First-principles data

compound & case & theory & remark & result \\
\hline
OH-terminated amorphous Al$_{2}$O$_{3}$ (7.2 OH nm⁻²) & reaction [C5H7O2]* + Mo(CO)6 → [C5H7O2]Mo(CO)5* + CO at a full inhibitor layer of acetylacetone (enol) (bound by Hacac + OH* → C5H7O2* + H2O; 3.6 per nm²), 1.11 nm² supercell, gas pressure 10 Pa & transition-state theory on HSE06-D3(BJ)//r2SCAN+rVV10 & not checked against measurements; one patch of a glass that a learned potential made; the slab has a lower form; with estimated vibrations & log10 of the net rate per site in s⁻¹, ignoring competing reactions (150 °C) -9.9; log10 of the net rate per site in s⁻¹, ignoring competing reactions (250 °C) -7.9; log10 of the net rate per site in s⁻¹, ignoring competing reactions (350 °C) -6.6 \\
amorphous WO$_{3}$ slab with a surface OH density of 4.1 per nm², modeling the native oxide on tungsten & reaction Ru(tmm)(CO)3 → Ru(tmm)(CO)2* + CO (Ru(tmm)(CO)3 = tricarbonyl(trimethylenemethane)ruthenium) at a full inhibitor layer of (dimethylamino)trimethylsilane (bound by SiMe3(NMe2) + H* → SiC3H9* + C2H7N; 2.7 per nm²), less one molecule per cell,, 1.46 nm² supercell, gas pressure 10 Pa & transition-state theory on r2SCAN+rVV10 & not checked against measurements; an unconfirmed saddle; one patch of a glass that a learned potential made; with estimated vibrations & log10 of the net rate per site in s⁻¹, ignoring competing reactions (150 °C) -12.2; log10 of the net rate per site in s⁻¹, ignoring competing reactions (250 °C) -9.9; log10 of the net rate per site in s⁻¹, ignoring competing reactions (350 °C) -8.2 \\
clean TiN(100) surface & reaction [C4H10O3Si]H* + MoCl5 → [C4H10O3Si]MoCl4* + HCl at a full inhibitor layer of butyltrihydroxysilane (bound by Si(nBu)(OH)3 → SiC4H11O3* + ½ H2; 5.6 per nm²), less one molecule per cell,, 1.78 nm² supercell, gas pressure 10 Pa & transition-state theory on r2SCAN+rVV10 & not checked against measurements; the adsorbed precursor is ionized, so this holds only at about one per cell; with estimated vibrations & log10 of the net rate per site in s⁻¹, ignoring competing reactions (250 °C) 0.2; log10 of the net rate per site in s⁻¹, ignoring competing reactions (400 °C) 0.5; log10 of the net rate per site in s⁻¹, ignoring competing reactions (550 °C) 0.1 \\
bare Cu(111) & reaction Hf(NMe2)4 → C8H23HfN4* + H* (by C-H scission; Hf(NMe2)4 = tetrakis(dimethylamido)hafnium) at a full inhibitor layer of pyrrole (bound by pyrrole → C4H4N* + ½ H2; 4.0 per nm²), 1.48 nm² cell, gas at 10 Pa & transition-state theory on optB88-vdW//r2SCAN+rVV10 & not checked against measurements; assumes that the H is carried off; the inhibitors move aside, over an unknown barrier; with estimated vibrations & log10 of the net rate per site in s⁻¹, ignoring competing reactions (150 °C) -3.9; log10 of the net rate per site in s⁻¹, ignoring competing reactions (250 °C) -4.2; log10 of the net rate per site in s⁻¹, ignoring competing reactions (350 °C) -4.4 \\